First-principles data

| Formula | Symmetry | System | Theory | Remark | Result |
|---|---|---|---|---|---|
| PtCo3Ge2Si2 | #6 | at 3 GPa | DFT (LDA) | doubtful: the average over energy may be far from the value at the Fermi level itself, and can even change the other way | near-Fermi-level density of states (DOS, window half-width ≈ 0.2 eV) 0.397 states/eV per atom |
| Pb3HgS4 | R-3m | - | PW91 | - | calculated minimum direct energy gap 0.565 eV |
| InGaO3 | #161 | -3% (11-20) biaxial strain | GLLB-SC | - | electron effective mass 0.24 m₀ |
| In2AlP2Sb | #44 | - | r2SCAN+rVV10 | - | calculated minimum direct energy gap 0.663 eV |